We ran PBE0-1/3 on Pt<sub>4</sub>Se<sub>3</sub>SO<sub>16</sub> (Imm2) and found that its theoretical band gap is 3.18 eV.
We ran rev-vdW-DF2 on ordered PbSn4Se0.5S0.5Te4 (Cmmm) and found that its theoretical band gap is 0.00 eV.
We ran OFR2 on Co<sub>3</sub>Ba<sub>2</sub>O<sub>5</sub> (Immm) and found that its theoretical band gap is 0.00 eV.
When barium metatantalate (C2/m) is calculated with r2SCAN, the theoretical band gap is 4.52 eV. Experimentally, BaTa2O6 (orthorhombic) has a band gap of 4.1 eV.